Simulation summary

| formula | method | net magnetization [μB per atom] |
|---|---|---|
| fluorite-type RaF2 | r²SCAN+rVV10 | 0.0 |
| natisite-type Na2TiGeO5 | r2SCAN meta-GGA | 0.0 |